Calculated properties

r2SCAN+rVV10 predicts that the reaction O-AlMe2* + O3 → O-AlMe(OOOMe)* (oxidant's insertion; following O-H* + AlMe3 → O-AlMe2* + CH4; the grafted Al is bonded to one O and one OH of the surface) on α-cristobalite SiO2(101) with 4.9 single silanols per nm² (1.63 nm² cell) has a zero-point correction to the transition-state energy (relative to the separated reactants) of -0.03 eV and a zero-point correction to the reaction energy (from the separated reactants to the product) of 0.16 eV.

r2SCAN+rVV10 gives the reaction O-TiCl3* + H2O → O-TiCl2(OH)* + HCl (co-reactant's ligand exchange; following O-H* + TiCl4 → O-TiCl3* + HCl; the grafted Ti is bonded to two O and one OH of the surface) on hydroxylated m-ZrO₂(001) with 7.5 bridging OH per nm² (computational cell spanning 1.07 nm^2) (remark: not checked against measurements) an adsorption energy before reaction (negative if bound) of -1.31 eV, a reaction energy (from the separated reactants to the separated products) of 0.35 eV, a reaction energy (from the separated reactants to the separated products, at the best site found) of -0.07 eV, a reaction energy (from the separated reactants to the adsorbed products, before desorption) of -0.32 eV and a desorption energy of the gaseous product of 0.67 eV.

r2SCAN predicts that S diffusion along the Σ17 (410)[001] symmetric tilt grain boundary in fcc Cu (remark: this method missed its lab check) has a migration barrier of the pair of substitutional S and a vacancy on Cu sites (along [001]) of 0.85 eV, a migration barrier of the pair of substitutional S and a vacancy on Cu sites (along [1-40]) of 1.37 eV and a migration barrier of the S interstitial or interstitialcy (along [001]) of 0.41 eV.

TASK on r2SCAN geometries gives AlP (F-43m) with Cd on 6.25% of the Al sites (1.5×10²¹ cm⁻³) (periodic array of neutral dopants, at the undoped r2SCAN lattice, no spin-orbit coupling) (remark: not checked against measurements) a Fermi level below the valence band edge (undoped host with as many holes in jellium) of 0.211 eV.

binary-encounter-Bethe (BEB) theory on G0W0 levels//ωB97X-D3(BJ) predicts that gaseous TaO2F (name: fluorodioxotantalum) (remark: not checked against measurements) has a total electron-impact ionization cross section at 100 eV of 8.95 Å², a total electron-impact ionization cross section at 200 eV of 7.74 Å², a total electron-impact ionization cross section at 500 eV of 4.88 Å² and a total electron-impact ionization cross section at 1000 eV of 3.05 Å².

r2SCAN predicts that the Mg-doped Σ7 (0001) twist grain boundary of hcp Ru (on Ru sites, solute coverage 0.75 atoms/nm²) has a shortest Mg-Ru distance of 2.60 Å, a Bader charge of the Mg solute of 1.59 e and an expansion normal to the boundary, relative to the clean one of 0.01 Å.

r2SCAN gives an O atom (bonded to 2 Ga and 2 Zn; 3.38 Å from the defect) at interstitial H (charge -1; as a hydroxyl; nearest metals Ga at 2.4 Å, Ga at 2.5 Å, Zn at 2.8 Å, Ga at 2.9 Å and Ga at 3.0 Å) in Ga-Zn-O in the amorphous phase (Ga:Zn at. ratio 5:1) (remark: not checked against measurements; a learned potential made the glass; metals trap two of the electrons; includes a lasting rearrangement of the glass; without the cell's charged background, about 0.2 eV higher per unit of positive charge; with the core hole its sign may differ) an initial-state O 1s binding-energy shift (relative to its element's mean in the defect-free film) of 0.33 eV and an initial-state O 1s binding-energy shift (relative to the same atom without the defect) of 0.22 eV.

rev-vdW-DF2 predicts that a 3-atom Zn cluster on monolayer 1T-SnS2 (lowest form found, unreacted with the surface) (remark: the same calculation in r2SCAN+rVV10 missed its lab check; the flat form isn't level) has an energy per atom relative to the bulk metal of 0.49 eV and a binding energy per atom against free atoms (positive if bound) of 0.61 eV.

DD-PBE0 on HSE06 geometries predicts that Fe on Ga's site next to Hf on Ga's site in beta-Ga2O3 (space group C2/m) (charge +1, spin 5/2, on the Ga site with 6 O at a mean 2.00 Å and the Ga site with 6 O at a mean 2.00 Å, about C1 symmetry, nucleus: O with 2 Ga at 1.84 to 1.95 Å and 1 Fe at 1.92 Å, 1.92 Å from the atom with the most spin) has an isotropic ¹⁷O hyperfine coupling a of -14.0 MHz, an axial ¹⁷O hyperfine coupling b (A∥ = a + 2b) of -2.65 MHz, a quadrupole coupling eQVzz/h of ¹⁷O of 4.18 MHz and a net spin on the atom (in its Voronoi cell) of 0.155 electrons.

HSE06 predicts that Re_{Y} in Al3 N4 Y1 (space group Cm) (alloy with an ordered atomic arrangement) (remark: spin-orbit coupling matters here, and is left out; less sure for a partly filled d or f shell; a charge may not be stable; the host's gap may be too narrow) has a transition level above valence band (0/-2) of 3.47 eV and a transition level below conduction band (0/-2) of 0.26 eV.

PBEsol gives diffusion of the interstitial C along the coincidence interface of tetragonal WSi2(110) with Si-terminated 3C-SiC(111) (matched at 4:9 surface cells, rotated by 0.2°, SiC strained by -1.7% and -2.5%) (remark: the same calculation in r2SCAN missed its lab check; an idealized interface) a segregation energy from the same defect in bulk WSi2 (negative if bound) of -3.92 eV.

r2SCAN predicts that the Hᵢ–W_{Hf} center in Hf1 O4 Zr1 (space group Pc) (spin magnetic moments of 1 and 2 μB in charge states 0 and -1, respectively, metastable in charge state -1) (remark: the host also self-traps holes; such energies were too low in their lab check) has a vertical emission energy if radiative (hole capture at charge -1) of 2.15 eV.

r2SCAN on HSE06 geometries predicts that the Va_{Si}–Ga_{Si} center in zinc-blende SiGe (an ordered alloy, charge 0, spin 1/2, about C1 symmetry, nucleus: Ga with 4 Ge at 2.42 to 2.56 Å, part of the defect, 4.38 Å from the atom with the most spin) has a net spin on the atom (in its Voronoi cell) of 0.003 electrons.

r2SCAN predicts that an In atom (bonded to 5 O; 3.47 Å from the defect) at an O vacancy holding two H (charge 0; as two H on metals; the missing O was bonded to 3 In; nearest metals In at 1.8 Å, In at 2.3 Å, In at 2.4 Å, In at 3.1 Å and In at 3.3 Å) in In-Zn-O in the amorphous phase (In:Zn at. ratio 5:1) (remark: not checked against measurements; a learned potential made the glass; with the core hole its sign may differ) has an initial-state In 1s binding-energy shift (relative to its element's mean in the defect-free film) of 0.01 eV and an initial-state In 1s binding-energy shift (relative to the same atom without the defect) of 0.23 eV.

HSE06 (relaxed in HSE06) + transition-state theory with r2SCAN prefactors predicts that an O vacancy in amorphous In-Ga-Zn oxide (In:Ga:Zn = 2:1:1) (171-atom sample no. 2) (remark: a learned potential made the glass; not checked against measurements; corrected for the glass's own relaxation) has an activation energy of the defect's diffusivity (charge +2, 100 to 400 °C) of 1.19 eV and a log10 of the diffusivity's Arrhenius prefactor in cm²/s (charge +2, 100 to 400 °C) of -1.0.

optB86b-vdW on r2SCAN geometries predicts that Li diffusion via vacancies in C1 Mo1 (space group P6̄m2) (Mo-site species + V_Mo pair, chemical-potential range cut off by elemental precipitation or spontaneous vacancies, stability against other compounds not imposed) (remark: the same calculation in r2SCAN missed its lab check; diffusion in real samples may be far faster) has an activation energy of diffusion with equilibrium vacancies (Mo-rich) of 8.23 eV and an activation energy of diffusion with equilibrium vacancies (C-rich) of 7.78 eV.